compound, space group, system, functional, formation energy from the elements [eV per atom], lab value
hexagonal magnesium iron nickel antimonide MgFe2Ni3Sb3, P63mc, -, r2SCAN, -0.05, -
rhombohedral aluminum titanium nitride AlTi2N3, R3m, -, r2SCAN, -1.71, -
orthorhombic Gd-Fe-Al compound GdFe5Al4, Pmmm, -, r2SCAN, -0.07, -
monoclinic sodium copper oxide Na2CuO2, C2/m, -, r2SCAN+U, -1.20, -
monoclinic copper germanide Cu9Ge, P21/m, -, r2SCAN, 0.01, -
monoclinic Fe2 O5 Sr1, P2/c, -, r2SCAN+U, -1.86, -
triclinic zinc gallium sulfide ZnGa2S4, P-1, -, r2SCAN, -0.79, -
monoclinic As1 Cu1 O3, C2/m, -, r2SCAN, -1.00, -
triclinic O7 Sb1 W1 Y1, P-1, -, r2SCAN+rVV10, -2.55, -
orthorhombic Cl3 Cr1 H4 N1, Pnma, -, r2SCAN+rVV10, -0.96, -
triclinic Mg1 O5 Sb1 Sc1, P-1, -, r2SCAN, -2.67, -
Ba2NbMoO6, Fm-3m, -, HSE06, -2.75, -
Ca2MoCu, Pmc21, -, r2SCAN, 0.01, -
monoclinic aluminum sulfide Al2S3, C2/m, NM calculation, r2SCAN+rVV10, -1.23, "Al2S3 (P61): formation enthalpy -172.9 kcal/mol (298 K, combustion microbomb calorimetry)"
Ca5Pm7Tl2Sn2N4, P2/m, -, r2SCAN, -1.06, -
monoclinic Ag1 Be1 Li1 S4 Si1, Pc, -, r2SCANh, -0.97, -